Calculated properties

1. m-HfO₂(1̄11) (bare, then O exchanged for 2 Cl, 3.1/nm²), recoil ejection of Hf from the surface, kick along the outward normal to the Hf atom, which has 5 Hf-O and 1 Hf-Cl bonds to the surface and lies 2.63 Å below the highest atom, 1.31 nm² cell at 0 K, one trajectory after a recoil of 22.56 eV, the departing fragment being the kicked atoms with any ligands that hung on them, less any that have broken away: r2SCAN molecular dynamics (remark: may be off, as the trajectory didn't conserve energy well) force pulling the departing fragment back (at 456.04 fs) -0.60 eV/Å